Calculated properties

compound	space group	theory	remark	energy of mixing from PtMo3Te8 and PtMo3Se8 in the Pmm2 structure [meV/atom]
PtMo<sub>3</sub>Te<sub>4</sub>Se<sub>4</sub>	Pm	vdW-DF	doubtful: it includes the strain energy of another functional's geometry	4.669